Calculated properties

C18H10F3NO6S4 (P-1, no. 2) (at 2 GPa) was studied in r2SCAN+D3(BJ) (remark: doubtful: the cell isn't fully relaxed), where its lowest Γ-point phonon frequency excluding acoustic modes (imaginary reported as negative) equals 20.39 cm⁻¹. Within SevenNet-0 (machine-learned potential), Ga4HfMn2 (Immm, no. 71) is found to have a lowest Γ-point phonon frequency excluding acoustic modes (imaginary reported as negative) of 25.50 cm⁻¹.